DFT results

compound, space group, method, remark, formation energy [eV per atom]
orthorhombic SrRuO₃, "Imma, #74", DFT (r2SCAN), doubtful: it includes the strain energy of another functional's geometry, -2.07
tetragonal AgAu₂N, "P4/mmm, #123", MS2, doubtful: it includes the strain energy of another functional's geometry, 0.85
tetragonal NaZn₂Al₂, "I4/mmm, #139", PET-OMat-S (machine-learned potential), -, 0.06
KEuFe4As4, P4/mmm, PBE+U, -, -0.42
orthorhombic Ti₅VO₁₀, "Amm2, #38", DFT (LDA), doubtful: it includes the strain energy of another functional's geometry, -3.24
orthorhombic LiNa₅S₆, "Amm2, #38", AM05, -, -0.87
tetragonal Ba₂TiNbO₆, "P4/mmm, #123", DFT (LDA), doubtful: it includes the strain energy of another functional's geometry, -3.43
orthorhombic ordered InTe₀.₅S₀.₅, "Ima2, #46", DFT (PBEsol), -, -0.32